Computed values

Ge(111), with one H on each top Ge atom, etch step (*Ge)GeH3 + HF(g) → *GeH + GeH3F(g) (HF breaking the last Ge-Ge back bond), 1.25 nm² cell
functional: r2SCAN+rVV10
length of the newly formed Ge–H bond in the product: 1.54 Å